Computed values

Calculations on substitutional Ni on the W site in freestanding 2H-WSe2 monolayer with rev-vdW-DF2 (remark: a lower bound, as the guest's own compounds aren't counted; not checked against measurements) yield a formation energy of the neutral defect under W-rich conditions, with μ_Ni referenced to fcc Ni of 3.32 eV and a formation energy of the neutral defect under Se-rich conditions, with μ_Ni referenced to fcc Ni of 1.84 eV.
With HSE06 hybrid DFT, we obtain for Ge on B's site beside an adatom of H in free-standing monolayer h-BN (remark: depends on the cell's size; a lower bound, as the guest's own compounds aren't counted; not checked against measurements) a formation energy when neutral (B-rich, with Ge from diamond-structure Ge and H from H2 gas) of 3.54 eV and a formation energy when neutral (N-rich, with Ge from diamond-structure Ge and H from H2 gas) of 0.87 eV.
With HSE06 hybrid DFT, we obtain for Fe on W's site in free-standing monolayer 2H-WS2 (remark: a hybrid suits the metal reservoir poorly; a lower bound, as the guest's own compounds aren't counted; not checked against measurements) a formation energy of the neutral defect under W-rich conditions, with μ_Fe referenced to bcc Fe of 3.40 eV and a formation energy of the neutral defect under S-rich conditions, with μ_Fe referenced to bcc Fe of 0.65 eV.
Calculations on Co substituting for Mo adjacent to V_S in free-standing monolayer 2H-MoS2 with r2SCAN+rVV10 (remark: not checked against measurements) yield a formation energy when neutral (from hcp Co, bcc Mo and α-S) of 5.25 eV.
Calculations on Se vacancy filled by CN in a freestanding 2H-MoSe2 monolayer with rev-vdW-DF2 (remark: not checked against measurements) yield a formation energy when neutral (from graphite, N2 gas and solid Se) of 3.08 eV.
With HSE06 hybrid DFT, we obtain for Nb on Hf's site beside a vacancy of S in free-standing monolayer 1T-HfS2 (remark: depends on the cell's size; not checked against measurements) a formation energy when neutral (from bcc Nb, hcp Hf and α-S) of 5.40 eV.
Calculations on substitutional Cu on the Te site in freestanding 2H-MoTe2 monolayer with HSE06 hybrid DFT (remark: not checked against measurements) yield a formation energy when neutral (from fcc Cu and solid Te) of 2.70 eV.
Calculations on C_Se in free-standing monolayer 1T-ZrSe2 with r2SCAN+rVV10 (remark: depends on the cell's size; a carrier spreads over the cell; a lower bound, as the guest's own compounds aren't counted; not checked against measurements) yield a formation energy for q = 0, Zr-rich, with μ_C set by graphite of 2.29 eV and a formation energy for q = 0, Se-rich, with μ_C set by graphite of 4.53 eV.
With HSE06 hybrid DFT, we obtain for an adatom of Pd on free-standing monolayer 1T-PtSe2 (remark: a hybrid suits the metal reservoir poorly; not checked against measurements) a zero-charge defect formation energy, bulk fcc palladium reservoir of 1.22 eV.